DFT results

monoclinic aluminium niobate, niobium on the aluminum site / r2SCAN with HSE06 band edges / unpaired electron number in the q = +2 state: 0.00 / unpaired electron number in the q = +1 state: 1 / unpaired electron number in the q = -1 state: 1 / unpaired electron number in the q = -2 state: 0.00
InZr4N3 (space group P63/mmc), (0001) face, top layer Zr, then N, Zr and N / r²SCAN / work function: 4.48 eV